- clean GaN(0001)-(2×2) with Ga adatoms, reaction SiH2Cl2(g) → SiH2Cl* + Cl* (dissociative adsorption; SiH2Cl goes to the Ga adatom and Cl to the Ga rest atom) at an adatom and the nearest rest atom (bare Ga and bare Ga), 1.05 nm² cell: RPBE//r2SCAN+rVV10 (remark: not checked against measurements) adsorption energy before reaction (negative if bound) 0.34 eV, reaction energy (from the separated reactants to the product, at the best site found) -0.77 eV